DFT results

| formula | space group | case | method | remark | defect formation enthalpy ΔH<sub>f</sub> [eV] |
|---|---|---|---|---|---|
| Tl<sub>2</sub>Cu<sub>2</sub>GeTe<sub>4</sub> | Fmm2, no. 42 | neutral Ge<sub>Tl</sub>, 36-atom cell, μ<sub>i</sub> = μ<sub>i</sub>(pure element) | PET-OMat-S (machine-learned potential) | - | 1.06 |
| Sc<sub>2</sub>IrO<sub>6</sub> | P4<sub>2</sub>/mnm, no. 136 | neutral V<sub>O</sub> (site 1 of 2), 36-atom cell, μ<sub>i</sub> = μ<sub>i</sub>(pure element) | r2SCAN+rVV10 | - | 2.81 |
| Pb<sub>2</sub>AlTaO<sub>6</sub> | R-3, no. 148 | neutral V<sub>Al</sub>, 40-atom cell, μ<sub>i</sub> = μ<sub>i</sub>(pure element) | r2SCAN meta-GGA | - | 12.35 |
| Ga<sub>5</sub>BAs<sub>6</sub> | Cm, no. 8 | neutral V<sub>As</sub> (site 3 of 6), 72-atom cell, μ<sub>i</sub> = μ<sub>i</sub>(pure element) | PET-OMAD-S (machine-learned potential) | - | 2.61 |
| In<sub>6</sub>GaPAs<sub>6</sub> | R3m, no. 160 | neutral Ga<sub>As</sub> (site 1 of 6), 42-atom cell, μ<sub>i</sub> = μ<sub>i</sub>(pure element) | MACE-MPA-0 (machine-learned potential) | - | 1.08 |
| K2CuPbN6O12 | Fmmm | neutral Cu interstitial, 44-atom cell, from the pure elements | HSE06 hybrid DFT | doubtful: it includes the strain energy of another functional's geometry | 2.37 |
| Sc<sub>2</sub>HfIn<sub>3</sub> | P4/mmm, no. 123 | neutral V<sub>In</sub> (next to 4 In and 8 Sc), 24-atom cell, μ<sub>i</sub> = μ<sub>i</sub>(pure element) | SevenNet-l3i5 (machine-learned potential) | - | 2.09 |
| Hf<sub>3</sub>AlCN | P-3m1, no. 164 | neutral Hf<sub>i</sub>, 48-atom cell, μ<sub>i</sub> = μ<sub>i</sub>(pure element) | BEEF-vdW | doubtful: it includes the strain energy of another functional's geometry | 2.17 |
| CaMg<sub>2</sub>Zn<sub>9</sub> | C2/m, no. 12 | neutral V<sub>Mg</sub>, 36-atom cell, μ<sub>i</sub> = μ<sub>i</sub>(pure element) | MACE-MPA-0 (machine-learned potential) | - | 1.14 |
| Ta6WC7 | P-1 | neutral H interstitial, 42-atom cell, from the pure elements | HSE06 hybrid DFT | doubtful: it includes the strain energy of another functional's geometry | 1.92 |
| Ag2SnBiTe4 | P2/m | neutral Ag-on-Sn antisite, 32-atom cell, from the pure elements | SG4 | doubtful: it includes the strain energy of another functional's geometry | 1.26 |
| Y<sub>3</sub>Co<sub>3</sub>In | Cmcm, no. 63 | neutral Y<sub>Co</sub> (next to 1 Co), 42-atom cell, μ<sub>i</sub> = μ<sub>i</sub>(pure element) | DFT (PBEsol) | - | 1.98 |
| Sr<sub>2</sub>Rh<sub>4</sub>InAs<sub>3</sub> | P-4m2, no. 115 | neutral V<sub>Rh</sub> (site 2 of 3), 30-atom cell, μ<sub>i</sub> = μ<sub>i</sub>(pure element) | DFT (PBEsol) | - | 1.35 |
| VAl<sub>4</sub>O<sub>7</sub> | Cmcm, no. 63 | neutral Vac<sub>O</sub> (site 3 of 3), 24-atom cell, μ<sub>i</sub> = μ<sub>i</sub>(pure element) | r2SCAN meta-GGA | - | 6.43 |
| LiAg<sub>3</sub>Br<sub>4</sub> | I-42m, no. 121 | neutral V<sub>Li</sub>, 32-atom cell, μ<sub>i</sub> = μ<sub>i</sub>(pure element) | r2SCAN-L | - | 3.47 |
| Cs<sub>2</sub>Pt<sub>3</sub>S<sub>4</sub> | Fmmm, no. 69 | neutral V<sub>S</sub>, 36-atom cell, μ<sub>i</sub> = μ<sub>i</sub>(pure element) | HSE06 hybrid DFT | - | 2.65 |